- aqueous conversion of [WO2(C2HO4)(C2O4)(H2O)]⁻ (distorted octahedral, singlet, ligand bound by 3 carboxyl O, protonated at carboxyl O) to [WO(C2O4)2(OH)]⁻ (octahedral, singlet, ligand bound by 4 carboxyl O), balanced by liquid water; ligand, in any protonation state: oxalate: PBE0-D3(BJ)/SMD//B3LYP-D4 with no outer waters (remark: not checked against measurements) standard Gibbs free energy change at 25 °C -4.9 kJ mol⁻¹
- rupture of the Si–N linkage of the SiF$_{2}$-NH moiety in a ring-shaped silicon nitride model cluster, SiF$_{2}$NH(SiH$_{2}$NH)$_{3}$, by the OH⁻ ion in water, 3 additional explicit water molecules, 1 M etchant, associative pathway, not the lowest path found: LC-ωPBE-D3(BJ)/SMD//B3LYP-D4 (remark: this method missed its lab check; ωB97M-V's Si-N barriers are far below those from measured etch rates) Gibbs free energy barrier at 25 °C (largest rise from the reactants or any preceding minimum) 60.8 kJ mol⁻¹
- cubic NiSi$_{2}$ in No. 225, He$_{i}$, He partial pressure 1 bar, compound phases not considered: r²SCAN (remark: not checked against measurements) log₁₀ c$_{eq}$ (dissolved He atoms per host atom, T = 100 °C) -31.6, log₁₀ c$_{eq}$ (dissolved He atoms per host atom, T = 400 °C) -20.6, log₁₀ c$_{eq}$ (dissolved He atoms per host atom, T = 800 °C) -15.5
- SiH$_{3}$CH$_{3}$* dissociation to CH$_{3}$* and SiH$_{3}$* on the Si-terminated CoSi$_{2}$(111) surface at a precoverage of 5.4 Co nm⁻², slab area 1.12 × 10⁻¹⁴ cm² per cell: harmonic transition-state theory on RPBE//rev-vdW-DF2 (remark: the program warned about an electronic state; only an estimate, as no saddle converged) log10 of the reverse rate coefficient in s⁻¹ per surface site at 300 °C, for unit coverages of the reacting species 2.8
- Ga-doped m-ZrO$_{2}$ (P21/c), 12.5 cat% Ga, with 3.12% compensating O vacancies, in-plane lattice fixed to the polar phase's (111) plane at -2% biaxial strain, most stable orientation of this phase, one Zr$_{28}$Ga$_{4}$O$_{62}$ special quasirandom structure: r2SCAN+rVV10 (remark: the monoclinic phase is strongly distorted) σ$_{∥}$ (mean in-plane stress, tensile positive) -2.4 GPa
- amorphous InGaZnO_x (In/Ga/Zn molar ratio 1/4/1), Ga atom (bonded to 4 O; 3.59 Å from the defect) at interstitial H (charge -1; as H on metal; nearest metals Ga at 1.5 Å, Ga at 2.6 Å, Ga at 2.6 Å, In at 2.9 Å and Zn at 3.2 Å): r²SCAN (remark: such values missed their lab check; a learned potential made the glass; usually not the lowest form at this charge; includes a lasting rearrangement of the glass) ⁷¹Ga C_Q 16.2 MHz, asymmetry parameter of the nuclear quadrupole interaction 0.24
- B3-type AlN with cation-site occupancies of 4.17% Li and 8.33% Hf, cell and ions relaxed to zero stress, single Al$_{42}$Hf$_{4}$Li$_{2}$N$_{48}$ SQS cell: r2SCAN+rVV10 ECN of Al 3.9, mean Al bond length 1.894 Å, ECN of Li 3.9, mean Li bond length 2.057 Å, ECN of Hf 4.0, mean Hf bond length 2.029 Å
- bare TiO$_{2}$(110) in the rutile structure, ordered monolayer of the alcohol C8H18O (R-OH → RO* + H*, R = octyl, H* on a surface anion), 3.49 molecules/nm², 2 per cell: r2SCAN+rVV10 on rev-vdW-DF2 geometries (remark: this kind of calculation missed its lab check; sensitive to the slab's thickness; such changes were mostly too negative; protons moved, so the layer isn't quite the equation's product) vacuum level shift ΔE$_{vac}$ on coating, excluding band bending -1.65 eV
- glassy As$_{2}$Se$_{3}$, one He atom, at the bottleneck of one simulation cell, centered 2.15 Å from the nearest atom of the unperturbed glass, shortest guest–host contact He···Se 2.62 Å: rev-vdW-DF2 on r2SCAN+rVV10 geometries (remark: not checked against measurements; a learned potential made the glass; the top is approximate, as no saddle converged) percolation barrier for permeation through the glass, measured from the free gas 0.48 eV, activation energy for diffusion, from the most stable site to the top of the easiest path through the glass 0.43 eV
- amorphous InGaZnO_x (In/Ga/Zn molar ratio 5/1/6), O atom (bonded to 2 In and 2 Zn; 3.72 Å from the defect) at an O vacancy (charge +2; the missing O was bonded to 2 In and 1 Ga; nearest metals Ga at 1.8 Å, In at 2.4 Å, In at 2.6 Å, Zn at 3.2 Å and In at 3.5 Å): r²SCAN (remark: not checked against measurements; a learned potential made the glass; without the cell's charged background, about 0.2 eV higher per unit of positive charge; with the core hole its sign may differ) initial-state chemical shift of the O 1s binding energy from its mean in the defect-free film 0.26 eV, initial-state O 1s core-level binding energy shift relative to the same atom in the defect-free structure -0.10 eV
- interstitial O in amorphous InGaZnO4 of low density (5.53 g/cm³), mean over sites, Fermi level at the conduction band minimum, against ½O2: HSE06 (remark: a learned potential made the glass; not checked against measurements, and a related check on crystals missed) E^f (q = -2) -1.39 eV
- amorphous In-Zn-O with In:Zn = 5:1, O atom (bonded to 4 In; 3.85 Å from the defect) at interstitial H (charge -1; as a hydroxyl; nearest metals Zn at 2.2 Å, In at 2.4 Å, In at 2.5 Å, In at 2.7 Å and In at 3.1 Å): LAK on r2SCAN geometries (remark: such values missed their lab check; a learned potential made the glass; the structure isn't a minimum in HSE06; it may ionize in a larger cell; metals trap two of the electrons, and in HSE06 such forms are almost never as stable as charge +1; includes a lasting rearrangement of the glass) ¹⁷O QCC (C_Q) -2.63 MHz
- single interstitial Mo atom in a-Ru$_{50}$Ti$_{50}$, relaxed from the largest voids, site-averaged: r²SCAN (remark: a learned potential made the glass) Q$_{B}$(Mo), relaxed site -0.22 e
- pristine Ru(0001) slab, gain peak (mostly the antisymmetric deformation of CH3 bonded to C; the higher in wavenumber of 2 such) in the infrared difference spectrum (after less before, reacting groups only, field normal to the surface, 20 cm-1 line width) of the step Cu(acac)2 → Cu(acac)* + acac*, computational cell 1.0 nm² in area: r2SCAN+rVV10 (remark: not checked against measurements; the product may have lower forms) increase in I$_{IR}$ per cell, reported as one line of the same peak amplitude 2.4 km/mol
- orthorhombic NiSi in No. 62, Mg randomly substituted for Si, 6.2 defects per 100 lattice sites, i.e. 12% of the Si sublattice: r2SCAN on PBEsol geometries (remark: a cell changed shape, which a film might not allow) estimated relative weight of Ni states in the Fermi-level PDOS 84 %, estimated relative weight of Si states in the Fermi-level PDOS 15 %, estimated relative weight of Mg states in the Fermi-level PDOS 1 %
- hydroxylated m-HfO$_{2}$(-111) slab carrying 2.3 terminal OH and 2.3 bridging OH groups per square nanometre, reaction O-H* + O-SiCl3* → (O)2SiCl2* + HCl (later ligand exchange; following O-H* + SiCl4 → O-SiCl3* + HCl; the grafted Si is bonded to two O of the surface), simulation box cross-sectional area: 1.31 nm2: rev-vdW-DF2//r2SCAN+rVV10 (remark: not checked against measurements) reaction energy at the most stable site found, to the separated products 0.63 eV